Computed values

Formula & Space group & System & Method & Remark & Result \\
\hline
TaRu$_{2}$In & Fm$\bar{3}$m & +4.5% shear strain between [110] and [001] & GGA-PBEsol & doubtful: the average over energy may be far from the value at the Fermi level itself, and can even change the other way & density of states within about 0.2 eV of the Fermi level 0.133 states/eV per atom \\
Zn$_{4}$S$_{2}$SeTe & I$\bar{4}$2m & - & PET-MAD-S 1.6 (machine-learned potential) & - & lowest optical phonon at the zone centre (negative if imaginary) 79.73 cm⁻¹ \\